At the TASK level, a Si dangling bond (backed by three Si, a centre of the Pb family) near the interface of nitrided SiO₂/Si(110) (0.8 Å from interface 1 on the Si side) (remark: one site in one model; the same calculation in HSE06 failed its lab check) shows a transition level above valence band of Si (0/-1) of 0.70 eV.